Simulation summary

At the PBEsol on r²SCAN+rVV10 geometries level, a (001)-oriented anatase TiO$_{2}$/ZrO$_{2}$ superlattice (5 + 1 cation monolayers per repeat, stress-free, C2, a ≤ b along the ideal anatase cell) (remark: not checked against measurements) shows an average BEC of Ti along a of 6.55 e, a ⟨Z*$_{bb}$⟩ of Ti of 6.55 e, a ⟨Z*$_{cc}$⟩ of Ti of 5.44 e, an average BEC of Zr along a of 5.29 e, a ⟨Z*$_{bb}$⟩ of Zr of 5.29 e and a ⟨Z*$_{cc}$⟩ of Zr of 6.05 e.